Simulation summary

## MnFe2Ni (I4/mmm), (001) in-plane biaxial strain of -1%
r2SCAN-L results
magnetic moment: 1.27 μB/atom